Simulation summary

Compound & Symmetry & Functional & Result \\
\hline
Al2Sn4O10(O2) & P-1 & DD-RSH-CAM with spin-orbit coupling & calculated difference between the lowest direct and fundamental band gaps (E$_{dir}$ − E$_{g}$) in DD-RSH-CAM 0.12 eV \\
Rh$_{3}$S$_{8}$ & R-3 & r2SCAN & r2SCAN London penetration depth λ$_{L}$ in the clean limit, including any SOC correction 108 nm; ξ$_{clean}$ (r²SCAN, incl. spin-orbit coupling correction, if any) 700 nm; λ⟨ω²⟩ (r2SCAN, with any SOC correction) 375 meV²; logarithmic average phonon frequency ω$_{log}$ in r2SCAN, including any spin-orbit correction 24.8 meV \\